At the GGA-PBE level, galena (PbS) (Fm-3m) shows a bulk elastic modulus of 53 GPa. In experiments on it, the bulk modulus is 62.8 GPa (rocksalt (B1)).

According to HSE06@PBE, a sheet of GaTe has an electron affinity χ of 3.64 eV.

At the vdW-DF-cx level, monoclinic ZrTi2PdSi4 (Pm) (+3% [010] uniaxial strain) shows a theoretical bandgap energy of 0.00 eV.

At the GGA-PBE level, hexagonal HfCo6Zn5Ga (P-6m2) shows an a-axis lattice constant of 4.909 Å and a c of 8.348 Å.

According to PET-OMAD-S (machine-learned potential), WTiO4 (I-4m2) (+1.2% shear strain between [100] and [001]) has a strain energy per atom of 0.009 meV per atom and a τ of 0.471 GPa.

At the vdW-DF-cx level, tetragonal Sr3O2Se (I4/mmm) (same cell size and shape as Ba3O2Se) shows a theoretical bandgap energy of 2.02 eV.

According to GGA-PBEsol, FeOsBi2I2 (P2/m) (+1.5% biaxial strain in the (100) plane) has a maximum distance from Fe to its first-shell neighbors of 2.701 Å and a lattice strain perpendicular to the (100) planes of -1.249 %.

At the GGA-PBE level, tetragonal ordered Ga0.4Al0.6As (I-4m2) (biaxially strained by -1.6% in the (001) plane) shows a lattice strain perpendicular to the (001) planes of 1.434 %.